Simulation summary

Crystal  System  Theory  Remark  Result
the gas-phase reaction Mn(triaz)2 → Mn(triaz) + triaz  triaz: 1,3-diisopropyltriazenido  ωB97M(2)//PBE0-D3(BJ)  not checked against measurements  bond-breaking enthalpy at 298 K 385.8 kJ mol⁻¹
the gas-phase reaction Co(CO)2(NO)(NMe3) → Co(CO)2(NO) + NMe3  -  ωB97M(2)//PBE0-D3(BJ)  this method missed its lab check  bond-breaking enthalpy at 298 K 145.3 kJ mol⁻¹
the gas-phase reaction Hf(SiH3)Cl3 → HfCl3 + SiH3  -  PBE0-D3(BJ)  not checked against measurements  bond-breaking enthalpy at 298 K 251.3 kJ mol⁻¹; ΔS(298 K, 1 bar) for the reaction 154 J/(mol K)
gas-phase reaction Zn(dmp)2 → Zn(dmp) + dmp  dmp: 3-dimethylaminopropyl  CCSD(T)//PBE0-D3(BJ)  not checked against measurements  bond-breaking enthalpy at 298 K 346.2 kJ mol⁻¹
gas-phase reaction Cr(mmp)3 → Cr(mmp)2 + mmp  mmp: 1-methoxy-2-methyl-2-propoxo  r2SCAN-D4//PBE0-D3(BJ)  not checked against measurements  bond-breaking enthalpy at 298 K 327.1 kJ mol⁻¹
the gas-phase reaction HfH(NMe2)3 → Hf(NMe2)3 + H  -  CCSD(T)//PBE0-D3(BJ)  not checked against measurements  bond-breaking enthalpy at 298 K 347.3 kJ mol⁻¹
gas-phase reaction GaMe3(C2H4) → GaMe3 + C2H4  -  PBE0-D3(BJ)  this method missed its lab check; a ligand is only loosely held  bond-breaking enthalpy at 298 K 23.5 kJ mol⁻¹; ΔS(298 K, 1 bar) for the reaction 132 J/(mol K)
gas-phase reaction ZnBr → Zn + Br  -  CCSD(T)//PBE0-D3(BJ)  -  bond-breaking enthalpy at 298 K 155.3 kJ mol⁻¹
gas-phase reaction Sn(allyl)Me3 → SnMe3 + allyl  -  ωB97M-V//PBE0-D3(BJ)  not checked against measurements  bond-breaking enthalpy at 298 K 228.4 kJ mol⁻¹; ΔrG (298 K, 1 bar) 180 kJ mol⁻¹; ΔrG (500 K, 1 bar) 146 kJ mol⁻¹; ΔrG (700 K, 1 bar) 111 kJ mol⁻¹
gas-phase reaction MnI → Mn + I  -  ωB97M-V//PBE0-D3(BJ)  -  bond-breaking enthalpy at 298 K 189.2 kJ mol⁻¹; ΔrG (298 K, 1 bar) 165 kJ mol⁻¹; ΔrG (500 K, 1 bar) 148 kJ mol⁻¹; ΔrG (700 K, 1 bar) 131 kJ mol⁻¹
gas-phase reaction TaF4(NCO) → TaF4 + NCO  -  ωB97M(2)//PBE0-D3(BJ)  not checked against measurements  bond-breaking enthalpy at 298 K 443.2 kJ mol⁻¹
the gas-phase reaction Cu(acac)(PH3) → Cu(acac) + PH3  acac: acetylacetonato  r2SCAN-D4//PBE0-D3(BJ)  this method missed its lab check  bond-breaking enthalpy at 298 K 161.8 kJ mol⁻¹
gas-phase reaction AsCl2(NiPr2) → AsCl2 + NiPr2  -  ωB97M(2)//PBE0-D3(BJ)  not checked against measurements  bond-breaking enthalpy at 298 K 256.4 kJ mol⁻¹
gas-phase reaction ZnMe(OSiMe3) → ZnMe + OSiMe3  -  ωB97M-V//PBE0-D3(BJ)  not checked against measurements; unsure, as CCSD(T) disagrees  bond-breaking enthalpy at 298 K 445.3 kJ mol⁻¹; ΔrG (298 K, 1 bar) 402 kJ mol⁻¹; ΔrG (500 K, 1 bar) 370 kJ mol⁻¹; ΔrG (700 K, 1 bar) 338 kJ mol⁻¹
gas-phase reaction SeBr2 → SeBr + Br  -  r2SCAN-D4//PBE0-D3(BJ)  -  bond-breaking enthalpy at 298 K 200.3 kJ mol⁻¹
the gas-phase reaction AlCp3 → AlCp2 + Cp  -  ωB97M-V//PBE0-D3(BJ)  not checked against measurements  bond-breaking enthalpy at 298 K 272.4 kJ mol⁻¹; ΔrG (298 K, 1 bar) 216 kJ mol⁻¹; ΔrG (500 K, 1 bar) 177 kJ mol⁻¹; ΔrG (700 K, 1 bar) 139 kJ mol⁻¹